Calculated properties

GAM gives Sr2OsGa (R3m) an average DOS within approximately ±0.2 eV of the Fermi level of 0.866 states/eV per atom.

PET-OMAD-S (machine-learned potential) predicts that Pt2MoW (#65) has an E_f of -0.26 eV/atom.

r2SCAN+D3(BJ) predicts that AlAg2Pd2 (#139) (applied [100]–[001] shear of +4.5%) has an average DOS within approximately ±0.2 eV of the Fermi level of 0.247 states/eV per atom, a strain-induced change in total energy of 6.605 meV atom⁻¹ and a shear stress σ_s of 3.140 GPa.

HSE06 predicts that Cd6Se3Te2S (#157) has an average volume per atom of 30.3 A^3/atom.

r2SCAN predicts that Mg2SnO4 (Imma) has an E_f of -2.43 eV/atom.

PBEsol predicts that Rh3PdTi4La2 (#38) (remark: doubtful: it relaxed to a cell whose proportions differ from the given one's by over 8%) has an average volume per atom of 19.5 A^3/atom.

r2SCAN+SOC gives Zr3Lu (#187) an average DOS within approximately ±0.2 eV of the Fermi level of 0.981 states/eV per atom and a Fermi velocity averaged over the Fermi surface of 2.560 10⁵ m/s.

r2SCANh gives CuC4N2H4Cl2 (#12) (under 3 GPa pressure) a maximum spin magnetic moment on a single atom of 0.657 Bohr magnetons.